DFT results

TASK predicts that substitutional Hf on an In site near the amorphous HfO2/amorphous In3GaZn2O8 interface (3.1 Å from interface 1 in a-In3GaZn2O8, coordinated by 5 O) (remark: one site in one model; shallow levels aren't counted) has a stable charge across the gap of amorphous In3GaZn2O8 of 1 e.

GGA-PBEsol gives interstitial C next to a vacancy of Si in NbSi2 (P6222) (remark: not checked against measurements) a formation energy relative to that of C on Si's site of 0.21 eV, a formation energy relative to that of C's most stable site (extreme Nb-rich limit, where a native defect costs no energy) of 0.21 eV, a formation energy relative to that of C's most stable site (extreme Si-rich limit, where a native defect costs no energy) of 2.37 eV and a formation energy relative to that of C's most stable site (chemical potentials midway between their two extremes) of 0.73 eV.

HSE06 + transition-state theory with a kT/h prefactor gives a Ga dangling bond (backed by three N) near the interface of SiO2 on the polar faces of Al0.25Ga0.75N (0.6 Å into the Al0.25Ga0.75N from interface 1, the metal face, (0001), of Al0.25Ga0.75N against SiO2, total charge 0, reaction: among the atoms of Ga-H + H2O, a step that breaks Ga-H and O-H and forms Ga-O and H-H) (remark: one path at one site in one model; a more direct path may be much lower; not checked against measurements) a log10 of the zero-point-corrected forward rate per second (at 125 °C) of -0.8 and a log10 of the zero-point-corrected forward rate per second (at 400 °C) of 5.0.

DD-PBE0 on HSE06 geometries gives an osmium dopant on a titanium site in rutile titania (charge +2, spin 1, about C2h symmetry, nucleus: Ti with 6 O at 1.90 to 2.10 Å, 3.65 Å from the atom with the most spin, mean of 2 alike) a net spin on the atom (in its Voronoi cell) of 0.012 electrons.

optB88-vdW on rev-vdW-DF2 geometries gives an ordered monolayer of the carboxylic acid C11H5F17O2 (R-COOH → RCOO* + ½ H2, R = 1H,1H,2H,2H-perfluorodecyl) on clean platinum (111) surface (3.75 molecules per square nanometre, with 1 in the computational cell) (remark: not checked against measurements; noisy by about 0.05 eV) a work function of the uncoated surface of 6.00 eV.

optB88-vdW on rev-vdW-DF2 geometries gives an ordered monolayer of the amine C12H27N (R-NH2 → RNH2*, R = dodecyl) on clean NiAl(110) (3.46 molecules per square nanometre, with 2 in the computational cell) (remark: this kind of calculation missed its lab check; such changes were mostly too negative; noisy by about 0.05 eV) a change in work function on coating of -2.50 eV.

r²SCAN predicts that a freestanding 1.13-nm-thick (110)-oriented thin film of cobalt disilicide (Fm-3m) (6-atomic-layer slab, ordered N adsorption on the top side at a coverage of 5 × 10¹⁴ atoms/cm², conduction along [1-10] at 300 K) (remark: not checked against measurements; the adsorbed layer is unstable against desorbing as molecules) has a ballistic conductance per width (Fermi level shifted by -0.2 eV) of 8.35 G₀/nm, a ballistic conductance per width (Fermi level shifted by -0.1 eV) of 7.69 G₀/nm, a ballistic conductance per width (Fermi level shifted by +0.1 eV) of 7.20 G₀/nm and a ballistic conductance per width (Fermi level shifted by +0.2 eV) of 8.01 G₀/nm.

r²SCAN+rVV10 predicts that an N atom (bonded to 2 H and Si, and to Cu of the surface) of intact adsorbed SiMe3(NH2) on bare Cu(111) surface (adsorbed at an areal density of 1.14/nm²) has a bond length N-H of 1.02 Å, a bond length N-Si of 1.79 Å, a bond length N-Cu (to the surface) of 2.12 Å and a height above the adsorbate-free surface's top heavy atom of 2.3 Å.

rev-vdW-DF2 gives the reaction TiCpCl3* + SiH3* → TiCpCl2* + SiH3Cl* on Si/Ti-terminated C54-TiSi2(131) (axes a < b < c) (remark: this method puts whole depositions too far uphill) a reaction energy (each species adsorbed separately) of -0.37 eV.

DD-PBE0 on HSE06 geometries predicts that an arsenic dopant on a nitrogen site neighboring a lithium dopant on a gallium site in wurtzite gallium(III) nitride (charge -1, spin 1/2, about C3v symmetry, nucleus: Ga with 4 N at 1.89 to 1.97 Å, 3.57 Å from the atom with the most spin, mean of 6 alike) (remark: the isotropic part lacks core polarization) has an isotropic ⁶⁹Ga hyperfine coupling a of -13.4 MHz and an axial ⁶⁹Ga hyperfine coupling b (A∥ = a + 2b) of 0.24 MHz.

HSE gives a beryllium dopant on an aluminum site neighboring a scandium dopant on an aluminum site in wurtzite aluminum nitride (charge 0, spin 1/2, about C1 symmetry, nucleus: N with 4 Al at 1.89 to 1.90 Å, 2.88 Å from the atom with the most spin) a principal ¹⁴N hyperfine value (smallest in size) of 1.25 MHz, a principal ¹⁴N hyperfine value (middle in size) of 1.29 MHz, a principal ¹⁴N hyperfine value (largest in size) of 8.85 MHz and a core-polarization part of the isotropic ¹⁴N hyperfine coupling of -2.36 MHz.

r²SCAN + defect scattering theory predicts that Cl at a vacancy of Al near Al on Cu's site in CuAl intermetallic (C2/m) (replacing one 2a Cu atom, cell with β = 125°) (remark: not checked against measurements) has a residual resistivity in the dilute limit (averaged over directions) of 17.6 μΩ cm per at.%, a residual resistivity in the dilute limit (along a) of 16.1 μΩ cm per at.%, a residual resistivity in the dilute limit (along b) of 18.7 μΩ cm per at.% and a residual resistivity in the dilute limit (along c) of 15.3 μΩ cm per at.%.

ωB97M-V//r²SCAN+rVV10 gives the reaction H* + H* → H2(g) (recombinative desorption) at two bonded surface atoms (Ga-H and Bi-H) on otherwise clean GaAs(110) surface (A = 1.35 nm² per surface cell) (remark: not checked against measurements) a reaction energy (to the separated products) of -0.39 eV, a reaction energy (to the adsorbed products, before desorption) of -0.51 eV and a desorption energy of the gaseous product of 0.11 eV.

r²SCAN + harmonic transition-state theory predicts that interstitial bromine diffusion in titanium trialuminide (I4/mmm) (resting configuration: Br substituting for Al, displaced Al atom pushed off its site, minimum-diffusivity direction [001]) (remark: not checked against measurements; one saddle of the network is mostly a move of host atoms, with an assumed prefactor; most of the impurity would be trapped at vacancies, so a measured diffusivity would be lower) has a log10 of the diffusivity in m²/s (100 °C) of -25.4, a log10 of the diffusivity in m²/s (400 °C) of -17.5, a log10 of the diffusivity in m²/s (800 °C) of -13.9, an activation energy of diffusion (Arrhenius slope at 400 °C) of 1.30 eV and a log10 of the diffusion prefactor D0 in m²/s (400 °C) of -7.8.

TASK gives V_C near the interface of SiO2 on the polar faces of 4H-SiC, model 3 (0.7 Å from interface 2 toward the 4H-SiC bulk, C face (000-1) of 4H-SiC in contact with SiO2, Si-coordinated site, CN = 4) (remark: one site in one model; the defect moves or rebonds away from this site; includes a wider rearrangement of the stack; not converged with the cell's size; the same calculation in HSE06 missed its lab check) a transition level above valence band of 4H-SiC (+2/0) of 0.69 eV.

RPBE on rescaled r²SCAN geometries gives the Cl-F complex (substitutional Cl and off-center substitutional F on two Mo sites) in molybdenum (Im-3m) (supercell, N_sites = 108) (remark: the same calculation in r2SCAN missed its lab check on indium's pairs in Cu and Ag; may include binding to the vacancy beside F; the two sharing one site, which wasn't tried, may be lower; the interaction reaches far, so further shells and periodic images may matter) a binding energy (of the most stable configuration found, positive if they attract) of 1.593 eV.